Simulation summary

| compound | space group | case | functional | remark | result |
|---|---|---|---|---|---|
| NaKFrSb | P-3m1 | - | B1WC | - | calculated energy band gap 0.99 eV |
| Zn3Rh4As | I4/mmm | - | DFT-PBEsol | - | mean atomic volume 13.3 Å³/atom |
| Pb2SnSi3C6 | P1 | - | DFT-HSE06 | - | calculated energy band gap 0.00 eV |
| Sn2Ga4FeSc2 | I4/mmm | - | MACE-MPA-0 (machine-learned potential) | - | elastic stiffness coefficient c11 123.0 GPa; elastic stiffness coefficient c12 28.38 GPa; elastic stiffness coefficient c13 41.31 GPa; elastic stiffness coefficient c33 138.3 GPa; elastic stiffness coefficient c44 -10.57 GPa |
| CaCoIn2 | Cmcm | - | SevenNet-l3i5 (machine-learned potential) | - | lowest optical phonon frequency at Γ (imaginary shown as negative) 66.67 cm-1 |
| Ba2TiGeO6 | P4/mmm | on the lattice of Ba2ZrGeO6 | vdW-DF-C09 | - | calculated E_g (direct) 1.516 eV |
| Cd3Ru2Y | P6/mmm | under 5 GPa pressure | r2SCAN+D3(BJ) | - | mean atomic volume 18.8 Å³/atom |
| Co4NbLa | F-43m | - | MACE-MPA-0 (machine-learned potential) | - | E_form 0.10 eV atom⁻¹ |
| C10H10Br4N2Zn | P2_1/c | - | r2SCAN+D3(BJ)-ATM | - | mean atomic volume 13.6 Å³/atom |
| GeF4 | C2/c | - | DFT-r2SCAN | - | calculated energy band gap 6.74 eV |
| SbPbF7 | P-1 | under 1 GPa pressure | DD-RSH-CAM+SOC | - | calculated E_g (direct) 7.817 eV |
| NiS2O7 | P-1 | - | DFT-HSE06 | - | largest atomic spin magnetic moment 1.781 μB |
| SnCd5S5Se | Pm | - | PET-OMat-S (machine-learned potential) | - | E_form -0.48 eV atom⁻¹ |
| Co2Mn2Y | I4/mmm | (110) plane strained biaxially by +1% | DFT-PBEsol | doubtful | mean atomic volume 14.7 Å³/atom |
| POCl3 | Pmn21 | - | HSE06+D3 | doubtful: two programs disagree under rev-vdW-DF2 | mean atomic volume 29.9 Å³/atom |
| SnInAg | P4mm | under 4 GPa pressure | DFT-PBEsol | - | mean atomic volume 21.2 Å³/atom |
| anti-Ruddlesden–Popper Bi2Ca4O | - | - | vdW-DF-C09 | - | conduction-band effective mass 0.19 m0 |
| Cd4SSeTe2 | Cmmm | - | PET-OMAD-S (machine-learned potential) | - | E_form -0.32 eV atom⁻¹ |
| ZnCa3O | Pm-3m | (110) plane strained biaxially by +1% | DFT-PBEsol | - | mean atomic volume 21.9 Å³/atom |
| Zn12Mn | Im-3 | - | optB88-vdW | - | magnetization M 0.18 μB per atom |
| IrCuCdGa | I-4m2 | on the lattice of IrCuZnGa | DFT-r2SCAN | - | calculated energy band gap 0.00 eV |
| Sc2C3N6 | R-3c | - | DFT-HSE06 | - | calculated energy band gap 4.71 eV |
| β-TeO3 | - | -0.8% [0001] uniaxial strain | HSE06+BSE | - | refractive index at 589 nm including excitonic effects 2.196 |
| B5N4Sb | Imm2 | - | vdW-DF3-opt1 | - | density of states within about 0.2 eV of the Fermi energy 0.166 states/eV per atom |
| C4H5BrClN3 | P-1 | under 1.5 GPa pressure | DFT (LDA) | doubtful | hole effective mass (harmonic mean over directions) 1.363 m0 |
| Cd2Mn2SSe3 | P1 | -1.2% uniaxial strain along [001] | DFT-PBEsol | - | largest atomic spin magnetic moment 4.123 μB; E_strain 0.476 meV/atom; uniaxial stress (tension positive) -0.486 GPa |
| Zr2HfS5Te | P1 | (001) plane strained biaxially by -1% | HSE06+D3 | doubtful | conduction-band effective mass 0.55 m0 |
| MgAg2TeSe4 | Cmmm | - | PET-OMAD-S (machine-learned potential) | - | mean atomic volume 21.6 Å³/atom |
| La3Ni2S6 | I4/mmm | - | vdW-DF3-opt2 | - | mean atomic volume 21.5 Å³/atom |
| CoW4Ta5 | P4/mmm | - | DFT-PBEsol | - | bulk elastic modulus 258 GPa |
| Mg2Hg2ZnSe5 | Imm2 | - | PET-MAD-S 1.6 (machine-learned potential) | without LO-TO splitting | maximum zone-center phonon frequency (no LO-TO splitting) 322 cm-1 |
| V2Ti3N4 | C2/m | under 8 GPa pressure | DFT-r2SCAN | - | density of states within about 0.2 eV of the Fermi energy 0.260 states/eV per atom |